DFT results

the reaction Rh(acac)(cod)* → Rh(cyclo[CCH2CH2CHCHCH2CH2CH])(acac)* + H* on Rh(211) precovered with 4.5 Si per nm² (1.78 nm² cell, acac: acetylacetonate, cod: 1,5-cyclooctadiene) was studied in harmonic transition-state theory on rev-vdW-DF2 (remark: this method missed its lab check on clean surfaces' barriers; may be too fast, as any rise to the separated fragments isn't counted), where its log10 of the forward rate constant in s⁻¹ (200 °C) equals 9.2, its log10 of the forward rate constant in s⁻¹ (300 °C) equals 9.9, its log10 of the forward rate constant in s⁻¹ (400 °C) equals 10.5 and its log10 of the reaction probability per collision from the gas (300 °C) equals 0.0.
breakdown of CCHCHCC already adsorbed on iridium (100) into CCHCHC* and adsorbed C was studied in harmonic transition-state theory on r2SCAN+rVV10//rev-vdW-DF2 (remark: the same calculation in rev-vdW-DF2 missed its lab check on barriers), where its log10 of the forward rate constant in s⁻¹ (200 °C) equals -1.7, its log10 of the forward rate constant in s⁻¹ (300 °C) equals 1.0, its log10 of the forward rate constant in s⁻¹ (400 °C) equals 2.9 and its log10 of the backward rate constant in s⁻¹ (300 °C, per site at unit coverages) equals -4.4.
the reaction Ru(cymene)(chd)* → Ru(cymene)* + chd* on Ru(10-15) precovered with 5.9 CO per nm² (1.69 nm² cell, chd: 1,3-cyclohexadiene, cymene: p-cymene) was studied in harmonic transition-state theory on r2SCAN+rVV10//rev-vdW-DF2 (remark: the same calculation in rev-vdW-DF2 missed its lab check on clean surfaces' barriers; an adsorbate's ring lies on the surface, and has nearly left its metal; may be too fast, as any rise to the separated fragments isn't counted), where its log10 of the forward rate constant in s⁻¹ (200 °C) equals 6.0, its log10 of the forward rate constant in s⁻¹ (300 °C) equals 7.4 and its log10 of the forward rate constant in s⁻¹ (400 °C) equals 8.3.